Compound  Space group  Case  Functional  Remark  Result
monoclinic ZrO2  -  Ta_Zr-Y_Zr, charge state 0  r2SCAN meta-GGA  -  Bader effective charge of an individual O atom at a distance of 0.6 Å from the defect center -1.25 e; 2-atom average of the O net atomic charge (Bader) at 2.4 Å from the defect center -1.31 e; Bader effective charge of an individual O atom at a distance of 2.5 Å from the defect center -1.31 e; Bader effective charge of an individual Zr atom at a distance of 2.8 Å from the defect center 2.66 e; Bader effective charge of an individual O atom at a distance of 2.8 Å from the defect center -1.26 e; Bader effective charge of an individual O atom at a distance of 2.9 Å from the defect center -1.35 e
monoclinic HfO2  -  Sr_Hf-Ta_Hf, charge -1, atom: O with 1 Ta at 1.94 Å, 1 Hf at 1.99 Å and 1 Sr at 2.28 Å, 1.9 Å from the defect  r2SCAN meta-GGA  -  ground-state q_Bader(O) -1.24 e; O Bader charge variation ΔQ with respect to the perfect lattice 0.05 e
α-cristobalite SiO2(101) with 4.9 single silanols per nm²  -  surface O atom (bonded to H and Si, and to Al of the adsorbate; 0.1 Å below the adsorbate-free surface's top heavy atom) beside the adsorbed product of the step O-AlMe2* + N2O → O-AlMe(OMe)* + N2 (earlier: AlMe3 monomer binds at O-H and loses Me as CH4), coverage 0.61 per nm²  r2SCAN on r2SCAN+rVV10 geometries  the product may have lower forms  ground-state partial charge on O from Bader analysis -1.52 e; Bader charge of O with the core hole (hole charge included) -0.92 e
alpha-Al2O3  R-3c  Ga on Al's site next to Zn on Al's site, charge -1, atom: O with 2 Al at 1.80 to 1.88 Å, 1 Zn at 1.94 Å and 1 Ga at 2.00 Å, 1.9 Å from the defect  r2SCAN meta-GGA  -  ground-state q_Bader(O) -1.52 e; O Bader charge variation ΔQ with respect to the perfect lattice 0.16 e